Calculated properties

Q: What does DFT (LDA) give for lithium mercury nitride (LiHgN) (R3m, rhombohedral) (cell parameters taken from LiCdN)?
A: The calculated band gap Eg is 0.00 eV.

Task: estimate the PBEsol+DMFT result for C15 LaRh2.
Answer: calculated band gap Eg 0.00 eV
Measurements on it find a band gap of 0 eV (a metal, no gap).

Task: estimate the DFT-PBEsol result for Hg4S3Se (R3m) (on the lattice of Cd4S3Se).
Answer: calculated band gap Eg 0.00 eV

Task: estimate the r2SCAN+D3(BJ)-ATM result for Ca4B2O6BrCl (P3m1, trigonal).
Answer: calculated band gap Eg 3.99 eV